PBE0-D3(BJ)//ωB97X-D3(BJ) gives the intermediate complex on the reactant side of the transition state for the gas-phase insertion Ta(CH₃)₃Cl₂ + SiCl₂ → Ta(SiCl₃)(CH₃)₃Cl (singlet) (remark: not checked against measurements) an enthalpy at 298 K relative to the separated reactants of -19.3 kJ/mol. r2SCAN-D4//ωB97X-D3(BJ) gives the product complex for the gas-phase ligand-exchange reaction Al(C₂H₅)₃ + SiCl(CH₃)₃ → Al(C₂H₅)₂Cl + Si(CH₂CH₃)(CH₃)₃ (singlet) (remark: not checked against measurements) an enthalpy at 298 K relative to the separated reactants of -95.9 kJ/mol. ωB97M-V//ωB97X-D3(BJ) gives the pre-reaction complex of the gas-phase protolysis Sn(CH₃)F₃ + HF → SnF₄ + CH₄ (singlet) (remark: not checked against measurements) an enthalpy at 298 K relative to the separated reactants of -30.0 kJ/mol. PW6B95-D3(BJ)//ωB97X-D3(BJ) predicts that the reactant complex of the gas-phase reaction Ru(dmpd)2 + C6H5OH → Ru(OC6H5)(dmpd) + Hdmpd (singlet; second reactant: a molecular model of a phenolic hydroxyl; surface modeled: an oxidised carbon mask, or a resist; Hdmpd: 2,4-dimethyl-1,3-pentadiene, dmpd: 2,4-dimethylpentadienyl) (remark: not checked against measurements) has an enthalpy at 298 K relative to the separated reactants of -33.7 kJ/mol. PBE0-D3(BJ)//ωB97X-D3(BJ) gives the complex between the products WH₄(O) and HCl of the gas-phase WH₃(O)Cl + H₂ protolysis (singlet) (remark: not checked against measurements) an enthalpy at 298 K relative to the separated reactants of 110.9 kJ/mol. PBE0-D3(BJ)//ωB97X-D3(BJ) predicts that the prereaction complex for Al(CH₃)₃(g) + HOSiH₂OSiH₂OH(g) → Al(OSiH₂OSiH₂OH)(CH₃)₂(g) + CH₄(g) (singlet; path: direct proton transfer from the second OH; second reactant: a molecular model of a pair of neighbouring silanols; surface modeled: silica) (remark: not checked against measurements) has an enthalpy at 298 K relative to the separated reactants of -78.0 kJ/mol. PW6B95-D3(BJ)//ωB97X-D3(BJ) gives the reactant complex of the gas-phase abstraction Ru(CH2CHCHCH2)(PhEt) + Br → Ru(cyclo[C(CH2CH2)CHCHCHCHCH])(CH2CHCHCH2) + HBr (doublet; PhEt: ethylbenzene) (remark: not checked against measurements) an enthalpy at 298 K relative to the separated reactants of -123.4 kJ/mol. PBE0-D3(BJ)//ωB97X-D3(BJ) predicts that the product complex for the gas-phase ligand-exchange reaction TaH₂(CH₃O)₃ + AlH₃ → TaH₃(CH₃O)₂ + AlH₂(CH₃O) (singlet) (remark: not checked against measurements) has an enthalpy at 298 K relative to the separated reactants of -166.2 kJ/mol.